Task: estimate the PBEsol result for GeSi₂O₆ [C222] (+2.4% biaxial strain in the (100) plane).
Answer: calculated Eg^dir 4.348 eV

Task: estimate the PBE result for MoF3 [R-3c].
Answer: calculated Eg^dir 1.738 eV

Task: estimate the HSE06 result for ScTlRb₂Cl₆ [Fm3̄m].
Answer: calculated Eg^dir 4.404 eV

Task: estimate the GW (G0W0 from LDA) result for CdI2-type MgI₂ (+2.25% shear strain between [1-100] and [11-20]).
Answer: calculated Eg^dir 5.240 eV

Q: What does GW (G0W0 from LDA) give for CdTe?
A: The calculated Eg^dir is 1.147 eV.
In experiments on it, the band gap is 1.56 eV (bulk).

Task: estimate the PBE0@PBE result for AlGa₂PAs₂ [I4̄m2] (+0.75% uniaxial strain along [100]).
Answer: calculated Eg^dir 2.701 eV

Task: estimate the r²SCAN+D3(BJ)-ATM result for AlB₃N₄ [Imm2] (at 2 GPa).
Answer: calculated Eg^dir 3.294 eV

Q: What does WC give for WCrMg₂O₈ [Amm2]?
A: The calculated Eg^dir is 2.636 eV.